First-principles data

[PET-MAD-S 1.6 (machine-learned potential)] B₂NP in R3m, #160: bulk modulus = 226 GPa